Simulation summary

Compound  Case  Method  Remark  Result
amorphous SiO2 with 4.1×10¹⁴ OH/cm²  tetrakis(dimethylamido)molybdenum adsorbed on a full inhibitor layer of acetic acid (bound by AcOH + OH* → C2H3O2* + H2O; 3.4 per nm²), A = 1.45 nm², P = 10 Pa  transition-state theory on HSE06-D3(BJ)//r2SCAN+rVV10  not checked against measurements; one patch of a glass that a learned potential made; the slab has a lower form; with estimated vibrations  lg θeq for molecular adsorption at 250 °C, with no reactions considered -14.0
reaction dmap* + CH3OH* → Hdmap* + CH3O* on Ni(111)  Hdmap: 1-dimethylamino-2-propanol, dmap: 1-dimethylamino-2-propoxide  rev-vdW-DF2  -  d(O–H) at the transition state for the bond being cleaved 1.42 Å; O–H distance in the transition state, forming bond 1.07 Å; absolute value of the transition-state imaginary frequency, frozen slab 30 cm^-1; net atomic Bader charges summed over the adsorbate in the transition state -0.53 e; zero-point energy correction to the forward activation energy -0.08 eV